We ran PBE+D4 on 4H-SiC and found that its E − E(R3m) is 0.04 meV/atom.